- KCr3S5 in C2/m: DFT-PBE volume 19 Å³ per atom
- Li15Gd2Cu3 in P4/mmm: DFT-PBE volume 20 Å³ per atom
- RuTeSe in Pmn21: DFT-r2SCAN volume 21 Å³ per atom
- LiCrP2Se6 in C2: r2SCAN+rVV10 volume 23 Å³ per atom
- RbMnO2 in Pnma: DFT-PBE volume 18 Å³ per atom
- Na2(HSO4)2·H2O in P1: r2SCAN+rVV10 volume 11 Å³ per atom
- Cs2SeBr6 in Fm-3m: r2SCAN+rVV10 volume 34 Å³ per atom
- ThGaAl in P63/mmc: DFT-r2SCAN volume 23 Å³ per atom
- MnVO4 in C2/m: r2SCAN+U+rVV10 volume 12 Å³ per atom
- Li2MnHfF8 in I-4: r2SCAN+U volume 11 Å³ per atom
- OsAl in P4/nmm: DFT-r2SCAN volume 14 Å³ per atom
- Na5AuAs2 in R-3m: r2SCAN+rVV10 volume 23 Å³ per atom
- LiCaTaS4 in I-4: r2SCANh volume 24 Å³ per atom
- PbZrF6 in Cmcm: DFT-PBE volume 26 Å³ per atom
- Ba2Sr2Fe3O8 in I4/mmm: DFT-r2SCAN volume 14 Å³ per atom
- KNiRuF7 in Imma: DFT-r2SCAN volume 15 Å³ per atom
- FeBe4Al in F-43m, nonmagnetic calculation: DFT-r2SCAN volume 9 Å³ per atom
- ordered Zr2.5Ti0.5O in P2221: DFT-PBEsol volume 17 Å³ per atom
- half-Heusler HfCoSb: DFT-r2SCAN volume 18 Å³ per atom
- FrCaI3 in Pnma: r2SCAN+rVV10 volume 45 Å³ per atom
- K2PdF4 in C2/m: DFT-r2SCAN volume 17 Å³ per atom
- NaCu3TiS4 in P-43m: DFT-PBE volume 20 Å³ per atom
- YCuZn in Pnma: DFT-r2SCAN volume 19 Å³ per atom
- KLi2Sb in R-3m: r2SCANh volume 28 Å³ per atom